When an ordered monolayer of the thiol C8H18S (R-SH → RS* + H*, R = octyl, H* on a surface anion) on bare rutile SnO2(110) is calculated with BEEF-vdW on rev-vdW-DF2 geometries (remark: this kind of calculation missed its lab check; sensitive to the slab's thickness; at one density or more, the slab's gap closes, so charge may pass between its sides), the packing density with the lowest energy per molecule among 2.33, 3.11 and 4.66 is 2.33 molecules/nm².

When a free-standing (-101) film of 8 cation layers cut from monoclinic (P21/c) HfO2 (with 3 × (O replaced by 2 F) on each face per 35 Å² cell) is calculated with one-shot HSE06 on r²SCAN+rVV10 orbitals and geometries (remark: not checked against measurements; the k-mesh can miss a band edge), the depth of the bulk conduction band minimum below the mean vacuum level of the two faces is 3.42 eV.

When the Al atom adsorbed on Al/Cu-terminated CuAl(001) (C2/m phase) (ideal truncation of the bulk, most favorable termination, lattice angle β = 125°) is calculated with PBEsol (remark: the same calculation in r2SCAN missed its lab check on pure metals' adatoms), the E_m∥, migration barrier in the [0-10] direction is 0.46 eV, the Q_∥ (E_f + E_m) for diffusion parallel to [0-10], stoichiometric crystal at 300 °C is 0.87 eV, the migration barrier perpendicular to [0-10] is 0.92 eV and the E_a of diffusion ⊥ [0-10], formation energy included, stoichiometric crystal at 300 °C is 1.33 eV.

We ran PBE0-D3(BJ)//ωB97X-D3(BJ) on the gas-phase dissociative electron attachment e⁻ + Ga(CF3)3 → Ga(CF3)2 + CF3⁻ (remark: not checked against measurements) and found that its thermodynamic threshold energy at 0 K is 1.27 eV.

When a self-standing TiO2(100) film of 6 cationic layers derived from the bulk brookite structure (indices referred to a 9.2 × 5.4 × 5.1 Å cell, 1 × (2 N substituting for 3 O) per 28 Å² surface cell on each side) is calculated with r²SCAN+rVV10 (remark: the same calculation in HSE06 missed its lab check; the k-mesh can miss a band edge), the ionization energy from the bulk VBM averaged over both surfaces is 6.70 eV.

When an adlayer of AlF on Ir(111) (1.03 nm² cell) is calculated with rev-vdW-DF2 (remark: not checked against measurements; lies above a mixture of thinner and denser layers in rev-vdW-DF2), the average adsorption energy per adsorbate at a coverage of 5.8 nm⁻² (negative if bound) is -3.58 eV and the average adsorption energy per adsorbate at a coverage of 9.7 nm⁻² (negative if bound) is -3.49 eV.

We ran rev-vdW-DF2 on ZnI2 adsorbed on the Mo (110) facet (remark: this method missed its lab check on binding energies; a bond is so stretched that an adsorbate may be little more than its pieces; some starts fell apart, so it may be short-lived) and found that its free energy of adsorption with harmonic vibrational contributions at 200 °C and 10 Pa is -2.52 eV, its free energy of adsorption with harmonic vibrational contributions at 300 °C and 10 Pa is -2.27 eV and its free energy of adsorption with harmonic vibrational contributions at 400 °C and 10 Pa is -2.03 eV.

We ran r²SCAN-D4//ωB97X-D3(BJ) on gaseous GeMe2F (name: fluorodimethylgermanium) (remark: not checked against measurements) and found that its first vertical ionization energy is 8.19 eV, its AIE is 7.10 eV, its vertical electron affinity is 0.91 eV, its adiabatic electron affinity (AEA) is 1.64 eV and its anion VDE is 2.12 eV.

We ran LAK on r²SCAN geometries on Zr-substituted R3m InGaZnO4 (Ga-site fraction 4%, dopant density 4.9×10²⁰ cm⁻³) (non-SOC calculation, crystal with distinct Ga and Zn layers, ordered array of charge-neutral dopants, undoped lattice constants from r2SCAN) (remark: the same calculation in HSE06 missed its lab check) and found that its theoretical doping-induced change in the separation of the host-like conduction and valence band edges is 0.042 eV.

When the gas-phase DEA reaction SiH2(SH) + e⁻ → SiH(SH)⁻ + H is calculated with B2GP-PLYP-D3(BJ)//ωB97X-D3(BJ) (remark: not checked against measurements), the thermodynamic threshold energy at 0 K is 1.51 eV.

We ran rev-vdW-DF2//r²SCAN+rVV10 on the reaction C6H6N* + H2 → aniline + H* at a full inhibitor layer of aniline (bound by aniline → C6H6N* + ½ H2; 5.4 per nm²) on pristine Cu(111) (1.48 nm² supercell) (remark: r2SCAN+rVV10 missed its lab check on layers' densities and losses; a higher saddle may lie on the way) and found that its E_TS relative to the separated reactants is 0.59 eV and its largest barrier from a minimum on the path itself is 0.39 eV.

We ran transition-state theory on rev-vdW-DF2//r²SCAN+rVV10 on the ligand transfer F* + AlCl(CH3)2 → Cl* + AlF(CH3)2, which hands Cl to a top Al atom (originally bonded to 3 O and 3 F; already with 2 Cl in place of as many F) on fluorinated α-Al2O3(0001), with 15.3 F per nm² (1.37 nm² cell) (remark: r2SCAN+rVV10 missed its lab check on barriers; a lower path may exist; a surface atom is also pulled from its site; the products lie above the transition state) and found that its log10 of the rate per vacant site in s⁻¹ for barrier crossing from the gas phase, 1 Torr and 150 °C is -14.9, its log10 of the rate per vacant site in s⁻¹ for barrier crossing from the gas phase, 1 Torr and 250 °C is -12.0, its log10 of the rate per vacant site in s⁻¹ for barrier crossing from the gas phase, 1 Torr and 350 °C is -10.1, its log10 k_ads→TS (s⁻¹) at 150 °C, adsorbed state as reactant is -6.1, its log10 k_ads→TS (s⁻¹) at 250 °C, adsorbed state as reactant is -2.6 and its log10 k_ads→TS (s⁻¹) at 350 °C, adsorbed state as reactant is -0.3.

When the reaction O-H* + SiMe3(NMe2) → O-SiMe3* + HNMe2 (SiMe3(NMe2) = (dimethylamino)trimethylsilane) on native-oxide model for ruthenium consisting of a disordered RuO2 layer on Ru(0001) with 3.8 OH per square nanometre (1.57 nm² supercell) is calculated with r²SCAN+rVV10 (remark: this method missed its lab check on barriers; a structure isn't fully relaxed; its electronic state is in doubt; one patch of a glass that a learned potential made; other bonds change too), the E_TS relative to the separated reactants is -0.66 eV.

When wurtzite ZnO with Na on 4.17% of the cation sites and Y on 4.17% of the cation sites (stress-free, one quasi-random Zn44Na2Y2O48 cell) is calculated with HSE06 (remark: this method missed its lab check), the theoretical band gap E_g (counting any defect levels) is 2.61 eV.

We ran PBEsol on MoSi2 (C11b structure) with Si replaced by Co at the (112)[1-10] STGB (solute coverage 1.22 atoms/nm²) (remark: the functionals differ on the solute's moment) and found that its magnetic moment of the Co solute is 0.47 μB.

We ran r²SCAN+rVV10 on pseudomorphic Ni on fcc Co(111) (2 monolayers) and found that its WF is 4.94 eV, its minimum first-layer–substrate Co distance is 2.46 angstrom, its Bader charge q per atom, first atomic layer is -0.03 e, its abs(μ_spin) per atom (Hirshfeld, top layer) is 0.80 μB and its surface-layer d-band centre with respect to the Fermi level is -1.79 eV.

When the aqueous cleavage of the Si-N bond of SiF3-NHSiH3 (a cluster model of silicon nitride) by H2PO4⁻ (3 further explicit waters, etchant at 1 mol/L, associative path) is calculated with r²SCAN-D4/SMD//B3LYP-D4 (remark: this method missed its lab check), the Gibbs free energy of the reactant complex relative to the separated reactants at 25 °C is 14.4 kJ mol⁻¹, the Gibbs energy of activation Δ‡G for TS1 measured from the isolated reactants (formation of the Si-O bond, 25 °C) is 20.7 kJ mol⁻¹, the ΔG of the first intermediate (adduct) vs. separated reactants at 25 °C is -23.8 kJ mol⁻¹, the G_rel of the 2nd TS (2 H transfers, T = 25 °C, zero at isolated reactants) is 3.9 kJ mol⁻¹, the Gibbs free energy of the second intermediate (adduct) relative to the separated reactants at 25 °C is -19.5 kJ mol⁻¹ and the ΔG‡ of TS3 for Si–O formation with H transfer at 25 °C, measured from the separated reactants is 3.9 kJ mol⁻¹.

When the gas-phase reaction InCl2(NEt2) → InHCl2 + EtN=CHMe is calculated with ωB97M(2)//PBE0-D3(BJ) (remark: not checked against measurements), the 298 K reaction enthalpy is 80.6 kJ mol⁻¹.

When the etch reaction HfF4(s) + CH3COOH(g) → HfF3(CH3COO)(g) + HF(g) of periodic bulk crystal of HfF4 (C2/c) is calculated with RPBE//r²SCAN+rVV10 (remark: only r2SCAN+rVV10 has a lab check's verdict), the overall reaction energy, normalised to the number of atoms removed is 0.78 eV.

When substitutional Si on the Al site at the 180° domain wall lying in the (10-10) plane of wurtzite AlN (zigzag IDB*, defect charge +1 e, 1 defect/185 Å² of domain wall, wall constrained to stay flat while moving) is calculated with r²SCAN+rVV10 (remark: not checked against measurements), the energy barrier for moving the defect-free domain wall over the same wall area is 6.034 eV.

When a surface Ru atom (bonded to 9 Ru, and to Cl of the adsorbate; level with the adsorbate-free surface's top heavy atom; one of 9 alike) beside the adsorbed product of the step MoCl3* → MoCl2* + Cl* (earlier: MoCl5 dissociates at its bond to Cl, then the fragment gives Cl to the face) on bare Ru(0001) surface (adsorption density 0.99 nm⁻²) is calculated with r²SCAN on r²SCAN+rVV10 geometries (remark: the product may have lower forms), the ground-state Bader charge of Ru is 0.11 e, the Bader charge on Ru in the core-hole state, including the charge of the hole is -0.18 e and the full span of initial-state Ru 3d5/2 XPS shifts within the set of like atoms (highest − lowest) is 0.10 eV.

We ran r²SCAN+rVV10//rev-vdW-DF2 on C2H4 adsorbed on the Al/Sc-terminated Al3Sc(111) surface (remark: the same calculation in rev-vdW-DF2 missed its lab check on binding energies) and found that its free energy of adsorption with harmonic vibrational contributions at 200 °C and 10 Pa is 0.06 eV, its free energy of adsorption with harmonic vibrational contributions at 300 °C and 10 Pa is 0.32 eV and its free energy of adsorption with harmonic vibrational contributions at 400 °C and 10 Pa is 0.56 eV.

When the second transition state in the aqueous cleavage of the Si-H bond of Si(OH)-H on an edge of a ten-atom cage cut from silicon and capped with H, as on a (100) face (a cluster model of silicon) by F⁻ (3 further explicit waters, etchant at 1 mol/L, associative path; at this point: Si-H breaks and 2 H transfers) is calculated with ωB97M-V/SMD//B3LYP-D4, the Si(central)–H(leaving) Wiberg index is 0.23, the q_IAO(central Si) is 1.08 e and the q_IAO(leaving H) is -0.30 e.

When phosphorus at the silicon position next to a silicon vacancy defect in alpha-quartz SiO2 (defect charge -3, C1 point symmetry) is calculated with r2SCAN (remark: further local modes may be missing), the shortest P–O bond length at the defect is 1.449 angstrom and the net integrated spin magnetization is 0 μB.